* hydroxylated monoclinic HfO2(-111), with 2.3 terminal OH and 2.3 bridging OH per nm², O atom (in GaHO; bonded to H and Ga, and to Hf of the surface) of the adsorbed product of the step O-H* + O-Ga(OH)2* → (O)2Ga(OH)* + H2O (earlier: GaMe3 binds at O-H and loses Me as CH4, then H2O replaces the grafted group's Me with OH, releasing CH4 (twice)), coverage 0.76 per nm²: PBEsol ΔSCF on r²SCAN+rVV10 geometries (remark: its lab check passed, but had no case like this; the product may have lower forms) O 1s binding energy (referenced to the vacuum level of the adsorbate-free surface, calibrated to one measured line) 537.35 eV, ΔEB(O 1s) relative to the substrate line 2.00 eV